Simulation summary

With DFT (LDA), we obtain for Ag1 Cl2 Rb1 in P4/mmm (remark: doubtful: the cell and its end members may not have kept one structure) an energy of mixing from RbCl and AgCl in the Fm-3m structure of 181.2 meV/atom.